crystal, space group, system, method, remark, result
WMo2Pt6, C2/m, -, vdW-DF2, -, density of states within about 0.4 eV of the Fermi level 0.579 states/eV per atom
Ni₄FeLa, P6̄m2, "point defect Co_Ni (6-fold site), doped with 12.5% cobalt", GGA-PBE, -, density of states within about 0.4 eV of the Fermi level 1.166 states/eV per atom; spin polarisation near the Fermi level -61.32 %; net spin moment of the cell 9.185 μB; largest spin moment on one atom 2.681 μB
Mo₄Ti₃ZrSi₈, C2, "point defect Fe_Mo (next to 6 Si and 6 Ti), 1 out of 8", GGA-PBEsol, -, density of states within about 0.4 eV of the Fermi level 0.676 states/eV per atom
W₃Ge₂Si₄, I4/mmm, "point defect Al_Ge, doped with 25% aluminum", GGA-PBEsol, doubtful, density of states within about 0.4 eV of the Fermi level 0.224 states/eV per atom